DFT-PBEsol predicts that As2SO6 (space group C2/c) (remark: without LO-TO splitting) has a top optical phonon of 1209 cm-1.